First-principles data

crystal & system & method & remark & vacuum level step across the film (positive-polarization side minus negative-polarization side) [eV] \\
\hline
substrate-free HfO$_{2}$ film with a thickness of 8 cation layers, cut parallel to the (111) plane of the polar Pca21 crystal & P ∥ c, 4 H$_{2}$O(ads) per face and 1 H⁺ transferred (+ face → − face) per 45 Å² cell & PBEsol on r²SCAN+rVV10 geometries & not checked against measurements; some molecules are loosely bound and turn easily; sensitive to the arrangement of H & 1.11 \\
a free-standing (001) film of 6 cation layers cut from polar orthorhombic (Pca21) Hf0.5Zr0.5O2 & polar axis c, Hf and Zr in alternate planes, with 1 × (Cl⁻ added on the positive face and H⁺ added on the negative face) per 26 Å² cell & HSE06 on r²SCAN+rVV10 geometries & not checked against measurements; sensitive to the arrangement of H & 0.46 \\
substrate-free ZrO$_{2}$ film with a thickness of 6 cation layers, cut parallel to the (001) plane of the polar Pca21 crystal & P ∥ c, 4 H$_{2}$O(ads) per face and 1 H⁺ transferred (+ face → − face) per 27 Å² cell & PBEsol on r²SCAN+rVV10 geometries & not checked against measurements; some molecules are loosely bound and turn easily; sensitive to the arrangement of H & -0.23 \\